r2SCAN+D3(BJ) predicts that C11H15CuCl2N2O2 (P1) (at 4 GPa) (remark: doubtful: two programs disagree under rVV10) has a shortest distance from H to its first shell of neighbours of 0.976 Å.